Calculated properties

cubic TiCoNiAl (#216), Au atom occupying a Co lattice site, on 1 of 8 sublattice sites
functional: PET-OMat-S (machine-learned potential)
substitutional energy: 0.59 eV

tetragonal YPd5Al (#123), Ni atom occupying a Pd lattice site (12-fold site), on 1 of 20 sublattice sites
functional: r²SCAN+rVV10
substitutional energy: 1.25 eV

Ti8C3N2 (C2/m), Bi substituting for Ti (next to 3 C and 1 N), 1 in 16
functional: DFT (LDA)
remark: doubtful: it includes the strain energy of another functional's geometry
substitutional energy: 6.15 eV

Ti3Ni4 (R-3), Ta substituting for Ni (14-fold site), 1 in 16
functional: DFT-PBEsol
substitutional energy: 1.24 eV